Relaxed structures from a DFT study of these cases:
- the reaction Ga(NH2)* + Cl* + NH3(g) → Ga(NH2)2* + HCl(g) at a top Ga atom (originally bonded to 3 N and 2 Cl) on GaN(0001), with three Cl for every four top Ga atoms
- a top Ga atom (originally bonded to 3 N and 2 Cl) carrying 1 NH2 (the surface has 1 Cl fewer) on GaN(0001), with three Cl for every four top Ga atoms
- a top Ga atom (originally bonded to 3 N and 2 Cl) carrying 2 NH2 (the surface has 2 Cl fewer) on GaN(0001), with three Cl for every four top Ga atoms

They can include metastable forms and reference structures, such as a clean host or a free molecule. Learned potentials proposed many of the starting structures, and made any amorphous part.

A slab (Cl7Ga48H13N50), relaxed in r2SCAN+rVV10 with the first 57 atoms held:
118
Lattice="11.0056 0 0 -5.5028 9.5311 0 0 0 32.5" pbc="T T F"
H 1.829 0.009 6
H -0.906 1.589 6
H 1.829 3.167 6
H 7.332 3.187 6
H 4.597 4.766 6
H 7.332 6.345 6
H 1.829 6.364 6
H -0.906 7.943 6
H 1.829 9.522 6
N 7.339 0.003 7.02
N 4.586 1.589 6.954
N 10.085 1.589 7.02
N 1.836 3.18 7.02
N 7.339 3.174 7.02
N -0.917 4.766 6.954
N 4.582 4.766 7.02
N -3.667 6.357 7.02
N 1.836 6.351 7.02
N -0.921 7.943 7.02
N 4.586 7.943 6.954
N -3.667 9.528 7.02
Ga 3.708 0.068 7.603
Ga 0.917 1.589 7.639
Ga 6.341 1.589 7.603
Ga 3.708 3.109 7.603
Ga -1.795 3.245 7.603
Ga 0.838 4.766 7.603
Ga 6.42 4.766 7.639
Ga -1.795 6.286 7.603
Ga 3.708 6.422 7.603
Ga 0.917 7.943 7.639
Ga 6.341 7.943 7.603
Ga 3.708 9.463 7.603
N 3.668 0 9.56
N 9.171 0 9.56
N 0.917 1.589 9.56
N 6.42 1.589 9.56
N -1.834 3.177 9.56
N 3.668 3.177 9.56
N 0.917 4.766 9.56
N 6.42 4.766 9.56
N -1.834 6.354 9.56
N 3.668 6.354 9.56
N -4.586 7.943 9.56
N 0.917 7.943 9.56
Ga 1.834 0 10.198
Ga 7.337 0 10.198
Ga -0.917 1.589 10.198
Ga 4.586 1.589 10.198
Ga 1.834 3.177 10.198
Ga 7.337 3.177 10.198
Ga -0.917 4.766 10.198
Ga 4.586 4.766 10.198
Ga -3.669 6.354 10.198
Ga 1.834 6.354 10.198
Ga -0.917 7.943 10.198
Ga 4.586 7.943 10.198
N 1.858 0.035 12.127
N 10.089 1.54 12.143
N 4.593 1.595 12.127
N 7.346 3.2 12.129
N 4.577 4.734 12.149
N -0.918 4.76 12.142
N 7.317 6.377 12.131
N -0.909 7.915 12.124
N 7.321 0.015 12.152
N 1.819 3.192 12.159
N 1.849 6.362 12.154
N 4.584 7.933 12.161
Ga 9.189 3.143 12.737
Ga 0.915 1.597 12.804
Ga 6.408 1.625 12.807
Ga 3.655 3.134 12.838
Ga 0.909 4.792 12.806
Ga 6.412 4.782 12.762
Ga -1.859 6.344 12.759
Ga 3.688 6.325 12.805
Ga 0.917 7.949 12.793
Ga -4.571 7.999 12.767
Ga -1.794 9.529 12.763
Ga 3.636 9.498 12.831
N 6.417 1.712 14.728
N -1.788 3.099 14.665
N 6.414 4.817 14.707
N -1.915 6.312 14.71
N 0.904 7.944 14.729
N -4.541 8.078 14.703
N -1.737 9.474 14.655
N 0.898 1.614 14.75
N 3.62 3.086 14.787
N 0.862 4.845 14.786
N 3.72 6.279 14.775
N 3.595 9.443 14.821
Ga 7.387 3.259 15.269
Ga -1.007 4.728 15.325
Ga 7.254 6.426 15.348
Ga -0.934 7.873 15.303
Ga 1.968 0.12 15.38
Ga 7.202 0.051 15.447
Ga 10.078 1.507 15.385
Ga 1.786 3.222 15.398
Ga 4.599 4.636 15.379
Ga 1.868 6.409 15.406
Ga 4.637 7.886 15.385
Ga 4.563 1.453 15.694
N 2.893 0.853 16.946
N 6.06 0.519 16.975
Cl 8.483 4.347 17.189
Cl 5.912 7.001 17.278
Cl 5.035 3.731 17.403
H 3.255 0.114 17.547
Cl 9.931 1.134 17.54
H 6.464 1.276 17.524
H 2.398 1.509 17.549
Cl 1.392 3.605 17.533
Cl 2.341 7.063 17.462
Cl -1.209 7.479 17.483
H 0.324 9.312 17.636

A slab (Cl7Ga48H13N50), relaxed in r2SCAN+rVV10 with the first 57 atoms held:
118
Lattice="11.0056 0 0 -5.5028 9.5311 0 0 0 32.5" pbc="T T F"
H 1.829 0.009 6
H -0.906 1.589 6
H 1.829 3.167 6
H 7.332 3.187 6
H 4.597 4.766 6
H 7.332 6.345 6
H 1.829 6.364 6
H -0.906 7.943 6
H 1.829 9.522 6
N 7.339 0.003 7.02
N 4.586 1.589 6.954
N 10.085 1.589 7.02
N 1.836 3.18 7.02
N 7.339 3.174 7.02
N -0.917 4.766 6.954
N 4.582 4.766 7.02
N -3.667 6.357 7.02
N 1.836 6.351 7.02
N -0.921 7.943 7.02
N 4.586 7.943 6.954
N -3.667 9.528 7.02
Ga 3.708 0.068 7.603
Ga 0.917 1.589 7.639
Ga 6.341 1.589 7.603
Ga 3.708 3.109 7.603
Ga -1.795 3.245 7.603
Ga 0.838 4.766 7.603
Ga 6.42 4.766 7.639
Ga -1.795 6.286 7.603
Ga 3.708 6.422 7.603
Ga 0.917 7.943 7.639
Ga 6.341 7.943 7.603
Ga 3.708 9.463 7.603
N 3.668 0 9.56
N 9.171 0 9.56
N 0.917 1.589 9.56
N 6.42 1.589 9.56
N -1.834 3.177 9.56
N 3.668 3.177 9.56
N 0.917 4.766 9.56
N 6.42 4.766 9.56
N -1.834 6.354 9.56
N 3.668 6.354 9.56
N -4.586 7.943 9.56
N 0.917 7.943 9.56
Ga 1.834 0 10.198
Ga 7.337 0 10.198
Ga -0.917 1.589 10.198
Ga 4.586 1.589 10.198
Ga 1.834 3.177 10.198
Ga 7.337 3.177 10.198
Ga -0.917 4.766 10.198
Ga 4.586 4.766 10.198
Ga -3.669 6.354 10.198
Ga 1.834 6.354 10.198
Ga -0.917 7.943 10.198
Ga 4.586 7.943 10.198
N 1.865 0.017 12.125
N 10.096 1.545 12.128
N 4.582 1.605 12.126
N 1.801 3.201 12.131
N 7.343 3.174 12.147
N -0.929 4.76 12.148
N 4.587 4.753 12.141
N 7.319 6.369 12.145
N -0.902 7.913 12.136
N 7.306 0.016 12.152
N 1.861 6.366 12.162
N 4.597 7.935 12.155
Ga 9.191 3.134 12.74
Ga 3.713 0 12.775
Ga 0.93 1.587 12.765
Ga 6.381 1.611 12.836
Ga 3.637 3.169 12.782
Ga 0.904 4.801 12.792
Ga 6.417 4.765 12.78
Ga -1.858 6.349 12.781
Ga 3.705 6.339 12.829
Ga 0.924 7.944 12.815
Ga -4.566 7.991 12.796
Ga 3.637 9.501 12.779
N 0.935 1.598 14.693
N -1.764 3.062 14.686
N 3.543 3.195 14.687
N 6.442 4.762 14.718
N -1.899 6.322 14.748
N -1.706 9.52 14.664
N 3.603 9.464 14.723
N 6.356 1.667 14.803
N 0.848 4.861 14.768
N 3.762 6.324 14.804
N 0.936 7.943 14.769
N -4.518 8.068 14.753
Ga 10.137 1.452 15.321
Ga 1.739 3.235 15.325
Ga 7.407 3.198 15.307
Ga -1.005 4.724 15.318
Ga -0.913 7.917 15.343
Ga 7.27 0.047 15.41
Ga 2.001 0.126 15.399
Ga 4.623 4.656 15.436
Ga 1.893 6.393 15.429
Ga 7.264 6.391 15.367
Ga 4.661 7.96 15.411
Ga 4.464 1.717 15.633
N 3.007 0.9 16.926
N 4.85 3.423 16.952
Cl 8.48 4.127 17.249
Cl 10.517 0.358 17.29
Cl 6.081 6.617 17.319
H 3.452 0.146 17.453
Cl 7.03 0.489 17.545
Cl 1.205 3.407 17.477
Cl 2.365 6.612 17.546
Cl -1.127 7.551 17.506
H 2.509 1.48 17.597
H 4.048 3.467 17.582
H 5.66 3.544 17.557

A slab (Cl7Ga48H13N50), relaxed in r2SCAN+rVV10 with the first 57 atoms held:
118
Lattice="11.0056 0 0 -5.5028 9.5311 0 0 0 32.5" pbc="T T F"
H 1.829 0.009 6
H -0.906 1.589 6
H 1.829 3.167 6
H 7.332 3.187 6
H 4.597 4.766 6
H 7.332 6.345 6
H 1.829 6.364 6
H -0.906 7.943 6
H 1.829 9.522 6
N 7.339 0.003 7.02
N 4.586 1.589 6.954
N 10.085 1.589 7.02
N 1.836 3.18 7.02
N 7.339 3.174 7.02
N -0.917 4.766 6.954
N 4.582 4.766 7.02
N -3.667 6.357 7.02
N 1.836 6.351 7.02
N -0.921 7.943 7.02
N 4.586 7.943 6.954
N -3.667 9.528 7.02
Ga 3.708 0.068 7.603
Ga 0.917 1.589 7.639
Ga 6.341 1.589 7.603
Ga 3.708 3.109 7.603
Ga -1.795 3.245 7.603
Ga 0.838 4.766 7.603
Ga 6.42 4.766 7.639
Ga -1.795 6.286 7.603
Ga 3.708 6.422 7.603
Ga 0.917 7.943 7.639
Ga 6.341 7.943 7.603
Ga 3.708 9.463 7.603
N 3.668 0 9.56
N 9.171 0 9.56
N 0.917 1.589 9.56
N 6.42 1.589 9.56
N -1.834 3.177 9.56
N 3.668 3.177 9.56
N 0.917 4.766 9.56
N 6.42 4.766 9.56
N -1.834 6.354 9.56
N 3.668 6.354 9.56
N -4.586 7.943 9.56
N 0.917 7.943 9.56
Ga 1.834 0 10.198
Ga 7.337 0 10.198
Ga -0.917 1.589 10.198
Ga 4.586 1.589 10.198
Ga 1.834 3.177 10.198
Ga 7.337 3.177 10.198
Ga -0.917 4.766 10.198
Ga 4.586 4.766 10.198
Ga -3.669 6.354 10.198
Ga 1.834 6.354 10.198
Ga -0.917 7.943 10.198
Ga 4.586 7.943 10.198
N 1.839 0.036 12.134
N 4.599 1.564 12.103
N 1.84 3.188 12.149
N 7.349 3.205 12.134
N 4.58 4.749 12.137
N 1.845 6.372 12.139
N -0.929 7.898 12.128
N 1.824 9.528 12.137
N 10.081 1.566 12.165
N -0.908 4.752 12.159
N 7.315 6.373 12.156
N 4.588 7.954 12.157
Ga 0.914 1.613 12.807
Ga 6.418 1.608 12.768
Ga 3.696 3.124 12.77
Ga 9.177 3.161 12.81
Ga 0.935 4.792 12.788
Ga 6.404 4.773 12.787
Ga -1.859 6.319 12.799
Ga 3.683 6.352 12.775
Ga 0.897 7.949 12.784
Ga -4.58 7.998 12.793
Ga -1.813 9.514 12.754
Ga 3.633 9.515 12.839
N -1.794 9.443 14.646
N 6.41 1.657 14.653
N 3.728 3.053 14.697
N 6.367 4.793 14.745
N 3.704 6.34 14.723
N 0.85 7.934 14.718
N -4.567 8.081 14.75
N 0.915 1.677 14.77
N 9.182 3.142 14.771
N 0.964 4.837 14.752
N -1.917 6.25 14.775
N 3.58 9.487 14.824
Ga 7.317 3.192 15.329
Ga 1.917 3.256 15.299
Ga 4.523 4.696 15.337
Ga -0.983 7.855 15.328
Ga 7.17 0.032 15.443
Ga 1.927 0.131 15.406
Ga 10.078 1.543 15.421
Ga -0.89 4.714 15.419
Ga 1.877 6.444 15.377
Ga 7.228 6.406 15.36
Ga 4.598 7.925 15.416
Ga 4.58 1.403 15.563
N 5.933 0.56 16.914
N 2.816 0.95 16.925
Cl 3.208 4.226 17.267
Cl 5.884 6.735 17.27
Cl 2.401 7.438 17.342
Cl 10.313 0.869 17.51
H 6.346 1.323 17.453
H 2.271 1.579 17.511
Cl 7.206 3.421 17.518
Cl -0.38 4.361 17.51
Cl -1.411 7.603 17.502
H 3.197 0.251 17.561
H 0.135 9.381 17.58
